Simulation summary

PBEsol predicts that the (001) surface plane of Cu₃Zn₂ in Immm (6.7 Å thick layer) has a density of electronic states g(E) within roughly 0.2 eV on either side of the Fermi level of 0.287 states/eV per atom.

PET-OMat-S (machine-learned potential) gives a neutral vacancy on the antimony sublattice in Ge₂SbScTe₅ in P3m1 (36-atom supercell, referenced to the pure elements) (remark: doubtful: it includes the strain energy of another functional's geometry) an energy of formation of 0.80 eV.

PW91 gives the (11-20) surface of HgZnSSe in P3m1 (4.0 Å film) an E_vac − E_VBM of 5.95 eV.

PBE predicts that O₉SnSr₃Zr₂ in Cmmm has an average electron effective mass of 0.46 mₑ.

PBE+D3(BJ) gives chlorine substituting for selenium in ordered WS₁.₅Se₀.₅ in P3m1 (substitution level 1/4) a substitutional energy of 0.92 eV.

PBE+D3(BJ) gives beta-zirconium nitride chloride a formation energy per atom of -1.95 eV atom⁻¹.

PBE+D3 gives the (110) surface plane of CO₄Si in C222₁ (9.0 Å thick layer) a conduction band minimum below the vacuum level of 4.32 eV.

MACE-MPA-0 (machine-learned potential) gives lithium substituting for germanium in a sheet of GeO₃Ti (substitution level 1/6) a substitutional energy of -1.37 eV.

PBEsol gives the (001) surface plane of YNbO₄ (yttrium niobate) in P2/c (10.5 Å thick layer) a conduction band minimum below the vacuum level of 3.72 eV.

PBEsol predicts that a sheet of Mo₃SSe₂Te₃ has a harmonic average of the effective mass of holes over crystal directions of 1.612 mₑ.

PBE gives the (110) surface plane of Al₂N₃Y in Cmc2₁ (10.0 Å thick layer) a calculated lowest direct bandgap of 2.090 eV.

PBEsol gives the (100) surface plane of AlBN₂ in Pmn2₁ (4.2 Å thick layer) a conduction band minimum below the vacuum level of 3.07 eV.